DFT results

[r2SCAN] TaMoC (C2/m), neutral C vacancy: change of the net moment by a vacancy = 0.00 μB
[r²SCAN+rVV10] InKTe2 (I4/mcm), neutral point defect Va_In: change of the net moment by a vacancy = 1 μB